Computed values

TlGaO2 (Fd-3m), at 5 GPa | GGA-PBEsol | volume 17.0 Å³ per atom
L12 Fe₃Ni | GGA-PBEsol (remark: doubtful) | spin polarisation near the Fermi level 15.70 % | shear modulus (Hill average) 98.33 GPa | Young's modulus (Hill average) 249.6 GPa | elastic constant C11 247.8 GPa | elastic constant C12 146.3 GPa | Poisson's ratio (Hill average) 0.269
InAlO3 (I4/mcm) | MS2 (remark: doubtful: it includes the strain energy of another functional's geometry) | energy of formation -2.32 eV per atom
HfW2O6 (C2), on the lattice of HfTi2O6 | GGA-PBEsol | density of states within about 0.2 eV of the Fermi level 0.484 states/eV per atom